First-principles data

With HSE, we obtain for a (101) film of Sr3Ca4 (about 9 Å thick ({710} on the underlying cubic axes), with La for the outermost Ca) (remark: doubtful: this k-mesh is coarse for a metal) a work function φ of 2.70 eV.
With BLYP, we obtain for SnSi$_8$C (space group Cm) (remark: doubtful: it includes the strain energy of another functional's geometry) a formation enthalpy of 0.23 eV per atom.
With PET-MAD-S 1.6 (machine-learned potential), we obtain for Li$_6$La$_2$Ag$_7$Au (space group Pm) a bulk modulus B$_0$ of 47 GPa.
Calculations on ScZrGe(001) (space group P4/nmm) (film thickness 15.0 Å) with r²SCAN yield a work function φ of 3.10 eV.
Calculations on a nanosheet of SnAsSe$_3$ (space group R3m) (1-layer) with HSE06+D3(BJ) yield a work function φ of 5.16 eV.
With GGA-PBEsol, we obtain for a neutral tellurium monovacancy ($\mathrm{V_{Te}}$) (site 1 of 8) in MgCd$_5$Hg$_2$Te$_8$ (space group Pm) (32-atom simulation cell) a D(E) averaged from about 0.4 eV below to about 0.4 eV above E$_F$ of 0.217 states/eV per atom.
With r²SCAN, we obtain for VSn$_2$(100) (space group I4/mcm) (film thickness 10.0 Å) an average distance from each atom to its closest neighbor of 2.718 Å, a z$_{max}$ − z$_{min}$ of the slab's atomic positions of 8.908 Å and a shortest interatomic distance of 2.634 Å.
With r²SCAN+D3(BJ), we obtain for a neutral tin-on-hafnium antisite defect ($\mathrm{Sn_{Hf}}$) in HfSnS$_2$Te$_2$ (space group P$\bar{3}$m1) (24-atom simulation cell) a mean outward relaxation of the nearest neighbours around the defect of 0.059 Å and a largest atomic shift in the host crystal of 0.064 Å.
Calculations on strontium on the barium site ($\mathrm{Sr_{Ba}}$) in BaAg$_2$BiAs (space group P4/nmm) (site fraction 1/8) with r²SCAN+rVV10 yield a D(E) averaged from about 0.4 eV below to about 0.4 eV above E$_F$ of 0.245 states/eV per atom.
With GGA-PBEsol, we obtain for LiYS$_2$ (space group I4$_1$/amd) a volume per atom of 19.8 A^3/atom.
With HSE03, we obtain for AgZn$_2$BO$_4$(100) (space group I$\bar{4}$2m) (film thickness 11.8 Å) a VBM depth below vacuum of 7.20 eV.
With AM05, we obtain for inverse trirutile Cr2WO6 (space group P42/mnm) (remark: not the ground state) a total magnetic moment per atom of 0.67 μB/atom.
Calculations on indium on the bismuth site ($\mathrm{In_{Bi}}$) (site 1 of 2) in Ca$_8$Bi$_5$S (space group I$\bar{4}$) (site fraction 1/10) with vdW-DF3-opt2 (remark: doubtful: it includes the strain energy of another functional's geometry) yield a substitution energy E$_{sub}$ of 1.48 eV.
With HSE, we obtain for YbAuIn$_2$(001) (space group Cmcm) (film thickness 3.8 Å) a work function φ of 3.84 eV.
With HSE03, we obtain for CsCl$_2$(010) (space group C2/m) (film thickness 9.4 Å) a computed direct gap E$_g$,dir of 2.728 eV.
Calculations on Re substituting for Ru in RuO2 (space group P42/mnm) (1 in 8) with BLYP yield a D(E) averaged from about 0.4 eV below to about 0.4 eV above E$_F$ of 0.706 states/eV per atom, a spin polarization near E$_F$ of 0.17 %, a net magnetic moment of the simulation cell (spin only) of 0.622 μ_B and a maximum spin magnetic moment on a single atom of 0.647 μ_B.
With r²SCAN, we obtain for Pd$_7$InGe$_2$(100) (space group I4/mmm) (film thickness 4.0 Å) a D(E) averaged from about 0.2 eV below to about 0.2 eV above E$_F$ of 0.517 states/eV per atom.
With HSE06+D3(BJ), we obtain for HfSnSSe$_3$ (space group P3m1) a computed maximum gap around the Fermi energy of 0.955 eV and a computed gap between the highest occupied and lowest unoccupied levels of 0.955 eV.
Calculations on the (11-20) surface of Ge3C (space group R-3m) (9.1 Å film) with r²SCAN+D3(BJ)-ATM yield a D(E) averaged from about 0.2 eV below to about 0.2 eV above E$_F$ of 0.313 states/eV per atom.
Calculations on Sb substituting for S in SO3 (space group P21/c) (1 in 8) with MS0 yield a net magnetic moment of the simulation cell (spin only) of 1 μ_B and a maximum spin magnetic moment on a single atom of 0.713 μ_B.
With HSE, we obtain for the neutral helium interstitial ($\mathrm{He_{i}}$) in La$_2$Zn$_5$Al$_3$ (space group P$\bar{4}$m2) (vs. pure elements, 30 atoms/cell) (remark: doubtful: it includes the strain energy of another functional's geometry) a formation enthalpy of 1.91 eV.
Calculations on a neutral gallium-on-iron antisite defect ($\mathrm{Ga_{Fe}}$) in VFe$_4$Ga$_3$ (space group I4/mmm) (32-atom simulation cell) with r²SCAN (remark: doubtful: it relaxed to a cell whose proportions differ from the given one's by over 8%) yield a D(E) averaged from about 0.4 eV below to about 0.4 eV above E$_F$ of 0.662 states/eV per atom, a spin polarization near E$_F$ of -45.88 %, a net magnetic moment of the simulation cell (spin only) of 26.91 μ_B and a maximum spin magnetic moment on a single atom of 2.524 μ_B.
Calculations on Au substituting for Ni (site 2 of 3) in CoNi3Cu2Al6 (space group P4mm) (8.33% Au) with PBEsol+DMFT yield a largest screened d-shell local moment in the paramagnetic phase of 0.296 μ_B and a maximum instantaneous local moment of a d shell of 1.339 μ_B.
With HISS, we obtain for RuIrCu2Al8 (space group C222) a D(E) averaged from about 0.4 eV below to about 0.4 eV above E$_F$ of 0.298 states/eV per atom.